DFT results

low-temperature monoclinic barium bismuthate in P2₁/c, No. 14, O vacancy (VO), 4e (0.21, 0.73, 0.46), under optimal growth conditions for forming this defect
functional: r2SCAN with HSE06 band edges
remark: further charges may be stable
formation energy E_f of the defect with charge +2 for a Fermi level at the top of the valence band: -0.25 eV
formation energy E_f of the defect with charge 0 for a Fermi level at the top of the valence band: 0.70 eV
formation energy E_f of the defect with charge -2 for a Fermi level at the top of the valence band: 2.55 eV

Au1 Ba1 F1 S1 in Cmme, No. 67, F-on-S antisite defect (FS)
functional: r2SCAN with HSE06 band edges
ZPL position for hole capture by a center of charge -3: 1.79 eV
relaxation energy for hole capture in charge state -3: 0.79 eV
peak photon energy emitted if hole capture by the -3 charge state is radiative: 1.00 eV
spectral width of the emission at T = 300 K (h⁺ capture, initial q = -3): 0.48 eV

europium bismuth sulfide (Eu₂BiS₄) in Pnma, No. 62, (101) surface, top layer Bi, then S and Eu
functional: r²SCAN
electron work function: 4.36 eV

titanium gallium carbide (Ti₃GaC) in Cmcm, No. 63, (001) surface, top layer TiGa, then Ti
functional: r²SCAN
electron work function: 4.12 eV